Computed values

Crystal, Space group, Functional, Remark, Alloy formation enthalpy from the Amm2 parent compounds Rb2PdF3Br and Rb2PdCl3Br [meV/atom]
Rb2PdCl2FBr, "Amm2, no. 38", GGA-PBEsol, doubtful: the cell and its end members may not have kept one structure, 8.472